- B3 beryllium selenide: mBJ calculated width of the largest electronic gap close to EF 3.619 eV, calculated highest occupied to lowest unoccupied eigenvalue gap 3.619 eV [measured: band gap = 4.2 eV]
- Mo8Nb2Hf [#12]: PBEsol lowest optical-branch frequency at the BZ center (negative for an imaginary mode) 103.3 1/cm
- (001) MgSrGe3 surface [#63], 8.1 Å thick: optB88-vdW DOS near EF (about ±0.2 eV) 0.435 states/eV per atom
- Sn4PdRhCa2 [#38], Mn_Rh center, 1/4 substitution: MACE-MPA-0 (machine-learned potential) substitution energy E_sub 1.62 eV
- BiInRbH [#160], V_H[0] center, calculated in a cell of 32 atoms: PBEsol (remark: doubtful: the moment doesn't fit the electron count, so bands are partly filled on this k-mesh) total spin magnetic moment of the cell 0.721 μB, highest spin magnetic moment among all atomic sites 0.116 μB
- SrRh2SiGe [I4mm], Pb substituting for Ge, 1 in 5: PBEsol substitution energy E_sub 1.47 eV
- SrGeF6 (strontium hexafluorogermanate) [#148], F_i[0] center, calculated in a cell of 32 atoms: DD-r2SCANH calculated highest occupied to lowest unoccupied eigenvalue gap 9.227 eV, total spin magnetic moment of the cell 1 μB, highest spin magnetic moment among all atomic sites 0.873 μB
- Ca2ZnGa4Al3 [C222], Au substituting for Ga (site 2 of 3), 1 in 12: PBEsol DOS near EF (about ±0.4 eV) 0.225 states/eV per atom
- LiAuC2 [P-6m2]: WC+SOC calculated band gap 0.90 eV
- SnZrS3Se [#8], V_Se[0] center, calculated in a cell of 36 atoms: HSE06+D3(BJ) calculated width of the largest electronic gap close to EF 0.594 eV, calculated highest occupied to lowest unoccupied eigenvalue gap 0.000 eV
- TiCl2 (titanium(II) chloride) [#160], isolated sheet, 2 ML: rVV10 E_vac − E_VBM 4.47 eV
- Pt3Pd7 [P-1], Cu substituting for Pd (site 1 of 4), 1 in 21: PBEsol DOS near EF (about ±0.4 eV) 1.559 states/eV per atom
- PdSe6Br2 [#2], S_Br center, 1/6 substitution: r2SCAN+D3(BJ) substitution energy E_sub 1.10 eV
- (11-20) ZnCuPt2 surface [#166], 4.1 Å thick: PBEsol E_surf 2.01 J/m²
- TaW2Mo [F-43m], (110) surface, 9.0 Å film: rev-vdW-DF2 (remark: doubtful: it includes the strain energy of another functional's geometry) E_surf 3.35 J/m²
- SnVS4 [#13], isolated sheet, 2 ML: LDA workfunction 6.10 eV
- LuCa4B3O10 [#8], Si_B center (site 2 of 2), 1/6 substitution: DSH calculated width of the largest electronic gap close to EF 4.434 eV, calculated highest occupied to lowest unoccupied eigenvalue gap 3.242 eV, total spin magnetic moment of the cell 1 μB, highest spin magnetic moment among all atomic sites 0.108 μB
- ZnAu3Y4 [#123], V_Zn[0] center, calculated in a cell of 32 atoms: r2SCAN+SOC DOS near EF (about ±0.4 eV) 0.617 states/eV per atom
- (11-20) CaSrNI surface [#166], 7.7 Å thick: r2SCAN calculated lowest direct bandgap 1.552 eV
- AlBaP2O8 [#164]: r2SCAN compression modulus 84 GPa
- Ba2TeH2 [#139]: LDA volume per atom 24.8 Å³ per atom
- InGaSSe, Pb substituting for Ga in a sheet, 1 in 9: SOGGA (remark: doubtful) workfunction 5.13 eV
- AuNiTe4 [#10], V_Te[0] center (4-fold site), calculated in a cell of 24 atoms: BEEF-vdW DOS near EF (about ±0.4 eV) 0.527 states/eV per atom
- CaCrMnP2 [I-4m2]: PBEsol+DMFT maximum long-time d-shell magnetic moment in the paramagnetic phase 1.561 μB, instantaneous d-shell moment (maximum over sites) 2.375 μB